formula  space group  system  theory  remark  result
TaTiB2  R-3m  -  MACE-MPA-0 (machine-learned potential)  -  arithmetic mean of the Voigt and Reuss shear moduli 136.2 GPa; isotropic Young's modulus in the Voigt–Reuss–Hill (VRH) scheme 343.0 GPa; elastic tensor component C11 408.6 GPa; elastic tensor component C12 128.6 GPa; elastic tensor component C13 174.7 GPa; elastic tensor component C33 365.1 GPa
NbCu5  P6322  -  GGA-PBE  -  enthalpy of formation 0.16 eV per atom
GeAsSe  -  isolated sheet, uniaxially strained in-plane by +2%, normal to a shortest lattice vector, remaining dimensions unchanged  GGA-PBE  without LO-TO splitting  highest optical phonon frequency at Γ 310 cm-1
HfZrS2Se2  -  isolated sheet, both in-plane lattice constants changed by +2%  GGA-PBE  -  E_strained − E_unstrained 8.176 meV per atom; mean normal membrane stress (tension positive) 1.578 N/m
wurtzite CdSe  P63mc  -  LDA (VWN)  doubtful: it includes the strain energy of another functional's geometry  E − E_rocksalt -77.31 meV per atom
ZrTiP2Cl2  -  isolated sheet, both in-plane lattice constants changed by +2%  DFT-LDA  -  near-Fermi-level density of states (DOS, window half-width ≈ 0.2 eV) 0.109 states/eV per atom
Ca5Mn4O12  P-62m  -  PBE+U  -  a 9.493 Å; cell parameter along the c axis 3.100 Å
Ru2GeSi  P21/m  -  GGA-PBE  -  enthalpy of formation -0.37 eV per atom